First-principles data

Cr3In2O12 (space group P21/c, #14) was studied in r2SCAN, where its bulk modulus equals 23 GPa. V8In6NiCdO32 (space group P2/m, #10) was studied in r2SCAN+U, where its bulk modulus equals 87 GPa. Within r2SCAN, ordered Hg0.5Cd0.25Zn0.25S (space group I-42m, #121) is found to have a bulk modulus of 64 GPa. Ca2AsN3 (space group Cmc21, #36) was studied in r2SCAN, where its bulk modulus equals 111 GPa. Pa3TlO8 (space group P-3m1, #164) was studied in r2SCAN+rVV10, where its bulk modulus equals 90 GPa. Within r2SCAN, LiFe3Rh4 (space group Im-3m) is found to have a bulk modulus of 194 GPa. Within r2SCAN, Zr3Li2N4 (space group R-3m, #166) is found to have a bulk modulus of 183 GPa. ordered In0.2Al0.8N (space group P21, #4) was studied in r2SCAN, where its bulk modulus equals 197 GPa. Within r2SCAN+rVV10, CsKSiAs2 (space group C2/m) is found to have a bulk modulus of 21 GPa. Ga4Au2NiGe2 (space group P-3m1, #164) was studied in PBEsol, where its bulk modulus equals 97 GPa. hollandite TiO2 was studied in r2SCAN+U, where its bulk modulus equals 116 GPa. As measured, TiO2 (tetragonal) has a bulk modulus of 210 GPa (single crystal, adiabatic, ultrasonic). Within r2SCAN, PaNaO3 (space group R-3, #148) is found to have a bulk modulus of 60 GPa.